* wurtzite-type GaN with magnesium substituted on 16.7% and zirconium on 16.7% of the cation sites, fully relaxed Ga32Mg8Zr8N48 supercell, one special quasi-random structure: r²SCAN+rVV10 effective coordination number of Ga 3.9, mean bond length of Ga 1.956 Å, effective coordination number of Mg 4.0, mean bond length of Mg 2.064 Å, effective coordination number of Zr 3.9, mean bond length of Zr 2.064 Å
* shorted metal-ferroelectric-metal structure of Pca2_1 Hf0.5Zr0.5O2(001) with O-terminated IrO2(100) as top and bottom electrodes, 8 cation planes thick, ordered alloy, rutile IrO2 strained to fit the film, abrupt single-domain model, polarization counted from cubic fluorite: LDA on r²SCAN+rVV10 geometries (remark: the same calculation in r2SCAN+rVV10 missed its lab check; includes any change in the interface's bonding) change in the electron barrier on polarization switching (pointing away from the electrode minus toward it) 1.62 eV
* a-In–Ga–Zn–O with cation ratio In:Ga:Zn = 1:3:2, Ga atom (with a share of the trapped electrons; neighbours O at 1.86, 1.97, 1.99 and 1.99 Å; nearest metal In at 2.78 Å; 1.85 Å from the defect) at an O vacancy (charge 0; the missing O was bonded to 2 In and 1 Ga; nearest metals In at 1.6 Å, Ga at 1.9 Å, In at 2.0 Å, Ga at 3.2 Å and Ga at 3.2 Å): r²SCAN (remark: a learned potential made the glass) gain of s electrons in the atom's sphere (relative to the same atom without the defect) 0.05
* an isolated pair of neutral Co and Ba atoms, lowest electronic state found, relative to the separate atoms: scalar-relativistic ωB97M-V (remark: not checked against measurements) interaction energy (1.3 Å apart) 33.11 eV, interaction energy (1.4 Å apart) 20.02 eV, interaction energy (1.5 Å apart) 11.81 eV, interaction energy (1.6 Å apart) 6.762 eV, interaction energy (1.8 Å apart) 2.134 eV, interaction energy (2 Å apart) 0.632 eV
* a-In–Ga–Zn–O with cation ratio In:Ga:Zn = 2:1:2, O atom (bonded to 2 In and 2 Zn at 1.97 to 2.18 Å), no defects, quench #4: r²SCAN (remark: such values missed their lab check; a learned potential made the glass) quadrupole coupling C_Q of ¹⁷O -1.83 MHz, field-gradient asymmetry η 0.77
* (111) face of germanium capped with chlorine atoms, reaction GeH4(g) + Cl* → H* + GeH3Cl(g) (exchange with a surface group; the two bonds swap partners) at a surface Ge atom, 1.25 nm² slab cell: r²SCAN+rVV10 (remark: not checked against measurements) adsorption energy before reaction (negative if bound) -0.14 eV, reaction energy (from the separated reactants to the separated products) 0.01 eV, reaction energy (from the separated reactants to the adsorbed products, before desorption) -0.24 eV, desorption energy of the gaseous product 0.25 eV
* SiH3(OH) adsorbed on the bare (111) facet of Cu, molecularly adsorbed at 1.14 per nm²: r²SCAN+rVV10 (remark: at best metastable, as a reacted form is lower in r2SCAN+rVV10) shortest bond from adsorbate Si to surface Cu 2.38 Å, shortest bond from adsorbate H to surface Cu 1.59 Å, largest change in Si-H bond length on adsorption 0.203 Å, largest change in Si-O bond length on adsorption -0.007 Å, largest change in O-H bond length on adsorption 0.007 Å
* pristine InP (110) facet, Cl atom (in Cl3Hf; bonded to Hf; Cl-Hf 2.28 Å) of the adsorbed product of the step HfCl4 → HfCl3* + Cl*, θ = 0.68 nm⁻²: r²SCAN on r²SCAN+rVV10 geometries (remark: the product may have lower forms) Bader charge of Cl (ground state) -0.55 e, Bader charge of Cl (with the core hole, counting its charge) 0.12 e, adsorbate's gain of Bader electrons with the core hole (which overstates the charge transfer) 0.35
* a-In–Ga–Zn–O with cation ratio In:Ga:Zn = 4:2:3, Zn atom (bonded to 4 O; 3.55 Å from the defect) at an O vacancy holding two H (charge 0; as two H on metals; the missing O was bonded to 2 In and 2 Ga; nearest metals Ga at 1.7 Å, Ga at 2.2 Å, In at 2.4 Å, In at 2.4 Å and Zn at 3.6 Å): r²SCAN (remark: such values missed their lab check; a learned potential made the glass) quadrupole coupling C_Q of ⁶⁷Zn -23.9 MHz, field-gradient asymmetry η 0.32
* freestanding Hf0.5Zr0.5O2 membrane with (010) faces and 6 cation layers, derived from the monoclinic P21/c polymorph, alternating Hf/Zr layers, coverage of 2 NH3 per 27 Å² surface cell on each side: HSE06 on r²SCAN+rVV10 geometries (remark: not checked against measurements; sensitive to the arrangement of H; the k-mesh can miss a band edge) ionisation energy (face with the higher vacuum level) 5.26 eV, ionisation energy (face with the lower vacuum level) 5.18 eV, electron affinity (face with the higher vacuum level) 0.73 eV, electron affinity (face with the lower vacuum level) 0.65 eV, calculated band gap (counting any surface states) 4.5 eV
* gas-phase reaction Ti(OMe)4 + H2O → Ti(OH)(OMe)3 + MeOH: ωB97M-V//PBE0-D3(BJ) (remark: not checked against measurements; the saddle lies below the separated products; the barrier from the reactants' complex may be much higher) activation enthalpy at 298 K (one step, from separated reactants) 8.6 kJ/mol, Gibbs energy of activation at 298 K and 1 bar (one step, from separated reactants) 60 kJ/mol, Gibbs energy of activation at 500 K and 1 bar (one step, from separated reactants) 92 kJ/mol, Gibbs energy of activation at 700 K and 1 bar (one step, from separated reactants) 122 kJ/mol
* aqueous cleavage of the Ga-O bond of Ga(OH)2(H2O)-OSn(OH)3 (a cluster model of an oxide of In, Ga, Zn or Sn, such as IGZO or ITO) by oxalic acid, explicit solvation by 3 further H2O, 1 mol dm⁻³ etchant, mechanism in which the metal first coordinates the new ligand: ωB97M-V/SMD//B3LYP-D4 (remark: this method missed its lab check; the metal has fewer neighbors than in many solids, so may react far more easily than its film; the metal may hold too few waters; ωB97M-V's barriers on metals are below measured ones; forms with a further bridge, which can be much lower, were left out) Gibbs energy barrier at 25 °C (largest rise from the reactants or any minimum reached first) 61.2 kJ/mol, log10 of the Eyring rate per bond in s⁻¹ (25 °C, 1 mol/L of etchant) 2.1
* second transition state in the aqueous cleavage of the Si-C bond of SiF3-CH2SiH3 (a cluster model of SiC or SiCO) by water, 3 further explicit waters, in pure water, associative path; at this point: H transfer: ωB97M-V/SMD//B3LYP-D4 Si-C Wiberg bond order (bond to the leaving group) 0.75, intrinsic atomic orbital charge on the central Si 1.92 e, intrinsic atomic orbital charge on the leaving C -1.14 e
* regular Zn–O bond near the interface between amorphous InGaZn4O7 and amorphous HfO2 on top of it, 0.2 Å into the amorphous HfO2 from interface 1, total charge 0, reaction: Zn-O + H2 → Zn-H + H-O: r²SCAN + transition-state theory with a kT/h prefactor (remark: one path at one site in one model; an end point may not be fully relaxed; not checked against measurements) log10 of the zero-point-corrected reverse rate per second (at 125 °C) 1.5, log10 of the zero-point-corrected reverse rate per second (at 400 °C) 6.4
* Ir(CH2CHCHCH2)Cp/H2 thermal ALD process for Ir on Ir(211), doses: 10 Pa for 2 s then 100 Pa for 10 s, with 5 s purges: a mean-field microkinetic model on r²SCAN+rVV10//rev-vdW-DF2 (worse than guessing on published processes) (remark: this model missed its lab check; every site acts as a step edge in the model; the precursor already loosens a ligand as it lands; the model has no sink for the precursor's carbon, so any that stays limits growth; self-limited growth) net Ir growth per cycle (100 °C) 1.7 atoms/nm², net Ir growth per cycle (200 °C) 3.2 atoms/nm², net Ir growth per cycle (300 °C) 12 atoms/nm², net Ir growth per cycle (400 °C) 4.6 atoms/nm²
* reaction of [Co(H2O)6]²⁺ with C4H4NO2⁻ in water to give [Co(C4H4NO2)(H2O)5]⁺ and H2O, ligand, in any protonation state: succinimidate: PBE0-D3(BJ)/SMD//B3LYP-D4 with no outer waters (remark: the same calculation in ωB97M-V/SMD missed its lab check; the method's mean absolute error on like measurements is 8.8 log units) log10 of the binding constant at 25 °C 10.9